Simulation summary

AgCuHgGeTe₄ (#82) was studied in DFT (r2SCAN), where its G-modulus equals 18 GPa and its Young modulus equals 47 GPa. Within r2SCAN+rVV10, Na2Ga4O7 (P-31m) is found to have a G-modulus of 64 GPa and a Young modulus of 167 GPa. Within DFT (r2SCAN), Pd₇Au₅ (#115) is found to have a G-modulus of 44 GPa and a Young modulus of 121 GPa. SrPb2Bi (P4/mmm) was studied in r2SCAN+rVV10, where its G-modulus equals 15 GPa and its Young modulus equals 41 GPa. Within r2SCAN+rVV10, KIn₄ (#139) is found to have a G-modulus of 17 GPa and a Young modulus of 44 GPa. Within DFT (r2SCAN), Hf₂ZnB₂ (#187) is found to have a G-modulus of 56 GPa and a Young modulus of 150 GPa. Within DFT (r2SCAN), Y2AuGe (Amm2) is found to have a G-modulus of 50 GPa and a Young modulus of 125 GPa. Hf₃C₂O (#12) was studied in DFT (r2SCAN), where its G-modulus equals 161 GPa and its Young modulus equals 391 GPa. Within r2SCAN+rVV10, SrAu₂O₄ (#88) is found to have a G-modulus of 46 GPa and a Young modulus of 121 GPa. Within DFT (r2SCAN), Ga2GeO5 (P-1) is found to have a G-modulus of 85 GPa and a Young modulus of 217 GPa. LiSc3O4 (Pm-3m) was studied in r2SCAN+rVV10, where its G-modulus equals 126 GPa and its Young modulus equals 309 GPa. Within DFT (r2SCAN), ScCuGa5 (P4/mmm) is found to have a G-modulus of 31 GPa and a Young modulus of 82 GPa. Within DFT (r2SCAN), Nd₂Co₃Al₉ (#63) is found to have a G-modulus of 78 GPa and a Young modulus of 191 GPa. Ru₄AlGe₃ (#146) was studied in DFT (r2SCAN), where its G-modulus equals 97 GPa and its Young modulus equals 251 GPa. Ba₂Ta₅O₉ (#123) was studied in DFT (r2SCAN), where its G-modulus equals 126 GPa and its Young modulus equals 315 GPa. Ag4AlF7 (C2/m) was studied in r2SCAN+rVV10, where its G-modulus equals 11 GPa and its Young modulus equals 31 GPa. NiAs-type TiSb (P63/mmc) was studied in DFT-PBEsol, where its G-modulus equals 48 GPa and its Young modulus equals 124 GPa. U₂Al (#191) was studied in DFT (r2SCAN), where its G-modulus equals 41 GPa and its Young modulus equals 104 GPa. ordered SrTe₀.₅S₀.₅ (#166) was studied in r2SCAN+rVV10, where its G-modulus equals 29 GPa and its Young modulus equals 70 GPa. Ti₅Al₂C₃ MAX phase was studied in DFT-PBEsol, where its G-modulus equals 128 GPa and its Young modulus equals 303 GPa. Within DFT (r2SCAN), UCoSn (#189) is found to have a G-modulus of 57 GPa and a Young modulus of 146 GPa. Ni5Si (Cmmm) was studied in DFT (r2SCAN), where its G-modulus equals 99 GPa and its Young modulus equals 259 GPa. Within r2SCAN+rVV10, Y₇HgS₅ (#63) is found to have a G-modulus of 45 GPa and a Young modulus of 115 GPa. PbPo (Fm-3m) was studied in r2SCAN+rVV10, where its G-modulus equals 25 GPa and its Young modulus equals 63 GPa. Within r2SCAN+rVV10, Bi3GeS6 (Cmc21) is found to have a G-modulus of 14 GPa and a Young modulus of 40 GPa. BaCaMg2P2F2 (P4/nmm) was studied in DFT (r2SCAN), where its G-modulus equals 24 GPa and its Young modulus equals 62 GPa. WTe₃O₁₂ (#2) was studied in r2SCAN+rVV10, where its G-modulus equals 116 GPa and its Young modulus equals 254 GPa. Within r2SCAN+U+rVV10, Ni7MoO16 (P-1) is found to have a G-modulus of 47 GPa and a Young modulus of 118 GPa. ZrPd₆Bi (#225) was studied in DFT (r2SCAN), where its G-modulus equals 55 GPa and its Young modulus equals 147 GPa. Within DFT (r2SCAN), Hf₃BN₂ (#71) is found to have a G-modulus of 181 GPa and a Young modulus of 434 GPa. Within r2SCAN+rVV10, Ca₂MgSi₂O₇ (dicalcium magnesium disilicate) (#113) is found to have a G-modulus of 43 GPa and a Young modulus of 112 GPa. Ta₂₄W₇Sb (#69) was studied in DFT (r2SCAN), where its G-modulus equals 68 GPa and its Young modulus equals 184 GPa.